Computed values

Ti2Ag in I4/mmm | PBEsol+DMFT | largest long-lived d-shell local moment in the paramagnetic state 0.089 μB | largest instantaneous d-shell moment m<sub>inst</sub> 1.680 μB | quasiparticle mass enhancement 1.178
Fe4Ni3 in I4/mmm, -2.4% uniaxial strain along [001] | PBEsol+DMFT | largest long-lived d-shell local moment in the paramagnetic state 1.983 μB | largest instantaneous d-shell moment m<sub>inst</sub> 2.483 μB
CoPb<sub>2</sub>TeO<sub>6</sub> in R-3, No. 148, under uniaxial strain of +3.6% in the [0001] direction, other dimensions fixed | PBEsol+DMFT | largest long-lived d-shell local moment in the paramagnetic state 2.869 μB | largest instantaneous d-shell moment m<sub>inst</sub> 2.894 μB
BiMnAg in P4/nmm, No. 129 | PBEsol+DMFT | largest long-lived d-shell local moment in the paramagnetic state 4.576 μB | largest instantaneous d-shell moment m<sub>inst</sub> 4.627 μB
Al<sub>4</sub>Pt<sub>2</sub>Ta<sub>2</sub>Nb in C222, No. 21, P = 4 GPa | PBEsol+DMFT | largest long-lived d-shell local moment in the paramagnetic state 0.230 μB | largest instantaneous d-shell moment m<sub>inst</sub> 1.757 μB | quasiparticle mass enhancement 1.044
TiOBr in Pmmn, No. 59 | PBEsol+DMFT | largest long-lived d-shell local moment in the paramagnetic state 0.227 μB | largest instantaneous d-shell moment m<sub>inst</sub> 1.389 μB | quasiparticle mass enhancement 1.397
ordered Hf<sub>0.5</sub>Zr<sub>0.5</sub>NbGa in I4mm, No. 107 | PBEsol+DMFT | largest long-lived d-shell local moment in the paramagnetic state 0.108 μB | largest instantaneous d-shell moment m<sub>inst</sub> 1.731 μB | quasiparticle mass enhancement 1.056
MoNbO<sub>5</sub> in Amm2, No. 38, P = 2 GPa | PBEsol+DMFT | largest long-lived d-shell local moment in the paramagnetic state 0.466 μB | largest instantaneous d-shell moment m<sub>inst</sub> 1.635 μB | quasiparticle mass enhancement 1.541
VTi<sub>3</sub>S<sub>3</sub>Se<sub>5</sub> in P3m1, No. 156, under uniaxial strain of +3% in the [1-100] direction | PBEsol+DMFT | largest long-lived d-shell local moment in the paramagnetic state 0.665 μB | largest instantaneous d-shell moment m<sub>inst</sub> 1.884 μB | quasiparticle mass enhancement 1.607
MnSe in Cmcm, No. 63 | PBEsol+DMFT (remark: not the ground state) | largest long-lived d-shell local moment in the paramagnetic state 4.463 μB | largest instantaneous d-shell moment m<sub>inst</sub> 4.508 μB
cubic Al<sub>3</sub>Ti, under uniaxial strain of -3% in the [110] direction | PBEsol+DMFT | largest long-lived d-shell local moment in the paramagnetic state 0.163 μB | largest instantaneous d-shell moment m<sub>inst</sub> 1.655 μB | quasiparticle mass enhancement 1.129
AlW<sub>6</sub>Nb in P4/mmm, No. 123, (001) in-plane biaxial strain of +2.4% | PBEsol+DMFT | largest long-lived d-shell local moment in the paramagnetic state 0.000 μB | largest instantaneous d-shell moment m<sub>inst</sub> 1.694 μB | quasiparticle mass enhancement 1.007